First-principles data

VASP (LAK) gives the AlInP2/GaInAs2 heterostructure with a cation-first interface and −1% strain in GaInAs2 (remark: positive if it keeps its carrier in the second material) a VBM offset of 0.607 eV and a ΔECB of 0.660 eV.

VASP (LAK) gives GaInAsSb on GaInAs2 at −1% strain, cation first (remark: positive if it keeps its carrier in the second material) a VBM offset of -0.536 eV and a ΔECB of -0.0349 eV.

HSE06 with PBE spin-orbit shift and PBE potential alignment predicts that AlInAs2 on −2%-strained Al3GaAs2Sb2 (anion first) (remark: positive if it keeps its carrier in the second material) has a VBM offset of 0.335 eV and a ΔECB of 0.163 eV.

VASP (LAK) predicts that the Al3InAs3Sb/AlGa3Sb4 heterostructure with a cation-first interface and +0% strain in AlGa3Sb4 (remark: positive if it keeps its carrier in the second material) has a VBM offset of 0.563 eV and a ΔECB of -0.269 eV.